Computed values

r2SCAN run on RhPdGa (I4mm) finished: closest Rh–Ga contact distance = 2.52 angstrom, closest Pd–Ga contact distance = 2.60 angstrom
r2SCAN run on Pd3CuAu12 (P4/mmm) finished: cell volume per atom = 16.6 Å³ per atom
r2SCAN+U run on Cs2NaMoF6 (Fm-3m) finished: E_f = -3.03 eV/atom
r2SCAN+rVV10 run on C13H14O5 (P2_1) finished: electron effective mass m* = 7.40 m_e
r2SCAN+U run on Rb2NaNpBr6 (P2_1/c) finished: n(Rb 4p) per atom summed over filled states = 6.0, normalized first moment of the occupied Rb 4p projected density of states about the VBM = -10.41 eV, n(Np 6d) per atom summed over filled states = 1.7, n(Np 5f) per atom summed over filled states = 4.2, normalized first moment of the occupied Np 5f projected density of states about the VBM = -0.32 eV, n(Br 4p) per atom summed over filled states = 5.5
r2SCAN run on UCoAl4 (P-62m) finished: U 6d projected DOS at the Fermi level (states/eV per U atom) = 0.30, U 5f projected DOS at the Fermi level (states/eV per U atom) = 1.65, Co 3d projected DOS at the Fermi level (states/eV per Co atom) = 0.41, Al 3p projected DOS at the Fermi level (states/eV per Al atom) = 0.13
r2SCAN run on NiRuCuGe (F-43m) finished: ħω_p = 4.94 eV, rms electron group velocity at E_F = 4.94 ×10⁵ m/s, ρ_0 × λ = 11.5 ×10⁻¹⁶ Ω m²
r2SCAN run on Mo2Rh5Ir (Amm2) finished: real part of the relative permittivity at 633 nm = 8.0, Im(ε) at 633 nm = 56
r2SCAN+rVV10 shifted to the HSE06 gap run on ScI2Cl (C2/m) finished: refractive index at 589 nm at 41° to the c axis = 2.13, n_b(589 nm) = 2.16, refractive index at 589 nm in a direction 23° from the a axis = 2.32
r2SCAN run on YCu4Si3 (P4/mmm) finished: G-modulus = 64.6 GPa, Young modulus = 166 GPa, Poisson ratio = 0.28, ρ = 5.96 g/cc, hydrostatic bulk modulus = 126 GPa, universal anisotropy = 0.15
r2SCAN run on LaYPdAg (F-43m) finished: n(La 5d) per atom summed over filled states = 2.4, E_F-referenced center of mass of the occupied La 5d partial DOS = -2.02 eV, n(La 4f) per atom summed over filled states = 0.2, E_F-referenced center of mass of the occupied La 4f partial DOS = -2.01 eV, n(Y 4d) per atom summed over filled states = 1.8, E_F-referenced center of mass of the occupied Y 4d partial DOS = -2.02 eV
r2SCAN run on Sc2Cu2In (P4/mbm) finished: reflection dip wavelength λ_dip = 580 nm, reflectivity at the dip wavelength = 47 %